Au at the symmetric Σ17 [001] tilt grain boundary with (530) boundary plane in bcc Mo, substituting on the most compressed Mo site, one solute atom per 0.87 nm² / r2SCAN (remark: this method missed its lab check) / E_seg vs. substitutional solute in bulk Mo (E_seg < 0: segregation favored): -0.74 eV